Calculated properties

Calculations on Ta2W2Ti in P-1 with rev-vdW-DF2 yield a density of states within about 0.4 eV of the Fermi energy of 1.059 states/eV per atom.